A (010)-oriented surface of TiSiO4 (titanium orthosilicate) (P21/c) (d_slab = 8.8 Å) was studied in LAK, where its ionization energy equals 8.2 eV.

Within PBEsol+D3, a (001)-oriented surface of CsLiCl2 (P4/nmm) (d_slab = 9.4 Å) is found to have an ionization energy of 6.0 eV.

Within r²SCAN+rVV10, a (11-20)-oriented surface of CuCoS2 (R-3m) (d_slab = 8.3 Å) is found to have an ionization energy of 5.5 eV.

Within DFT-LDA, a sheet of Sn4GeSe10 (C2/m) (2 layers) is found to have an ionization energy of 6.0 eV.

Within rVV10, a sheet of Sn2HfF8 (C2/m) (1 layer) is found to have an ionization energy of 6.7 eV.

A (100)-oriented surface of Cs3H2F (I4/mmm) (d_slab = 6.5 Å) was studied in HLE17, where its ionization energy equals 3.8 eV.

Within GGA-PBEsol, a (110) surface slab of BaInTaO5 (thickness t ≈ 11 Å (ordered-cell indices), Pb substitution at the outermost Ba sites) is found to have an ionization energy of 6.4 eV.

A (001)-oriented surface of LaPbO2Cl (P21/m) (d_slab = 15.8 Å) was studied in mTASK, where its ionization energy equals 5.2 eV.

Within r²SCAN+rVV10, an atomically thin sheet of InSb5Se4Te5 (Cm) (2-layer slab) (remark: doubtful) is found to have an ionization energy of 4.9 eV.

An atomically thin sheet of PtTeSe4 (C2/m) (number of layers: 1) was studied in HSE06+D3(BJ), where its ionization energy equals 5.6 eV.

A (110)-oriented surface of Cd2OTe (I-42d) (d_slab = 6.1 Å) was studied in HSE, where its ionization energy equals 5.7 eV.

The (11-20) surface of SrAgP (P63/mmc) (4.4 Å film) was studied in r²SCAN, where its ionization energy equals 3.5 eV.

Within HSEsol, a (110)-oriented surface of cotunnite (plumbous chloride) (d_slab = 5.4 Å) is found to have an ionization energy of 7.5 eV.

The point defect Br_I (site 1 of 2) in a sheet of ZrI2 (zirconium(II) iodide) (1 out of 24) was studied in r²SCAN+D3(BJ)-ATM, where its ionization energy equals 4.3 eV.

Within HSE, a (100)-oriented surface of YBiV2O8 (I-4m2) (d_slab = 7.2 Å) is found to have an ionization energy of 8.1 eV.

The (100) surface of α-TeO2 (P41212) (9.7 Å film) was studied in HSE, where its ionization energy equals 6.4 eV.

Within r²SCAN, a (010)-oriented surface of CuSnSbSe3 (P21/m) (d_slab = 8.0 Å) is found to have an ionization energy of 5.0 eV.

A (001)-oriented surface of BaCrO4 (barium chromate(VI)) (Cmcm) (d_slab = 7.9 Å) was studied in HSE, where its ionization energy equals 7.9 eV.

Within HISS, the (001) surface of Ba2CuP2O8 (C2/m) (19.8 Å film) (remark: not the ground state) is found to have an ionization energy of 7.4 eV.

A (010)-oriented surface of wolframite-type gallium orthotantalate (d_slab = 11.2 Å) was studied in HSE, where its ionization energy equals 8.6 eV.

A (11-20)-oriented surface of MgCN2 (magnesium carbodiimide) (R-3m) (d_slab = 4.9 Å) was studied in GGA-PBEsol, where its ionization energy equals 5.1 eV.

Within HSE, a (100)-oriented surface of Pb5Se4Te (Immm) (d_slab = 8.7 Å) is found to have an ionization energy of 4.8 eV.

A (100)-oriented surface of NaLiTe (P4/nmm) (d_slab = 6.7 Å) was studied in WC, where its ionization energy equals 4.6 eV.

A (010)-oriented surface of LaCrOSe2 (C2/m) (d_slab = 5.8 Å) was studied in HSE, where its ionization energy equals 4.0 eV.